Calculated properties

Crystal; Space group; Functional; Remark; DOS near EF (about ±0.2 eV) [states/eV per atom]
Mo2GaC; #187; HSE06; doubtful: the average over energy may be far from the value at the Fermi level itself, and can even change the other way; 0.387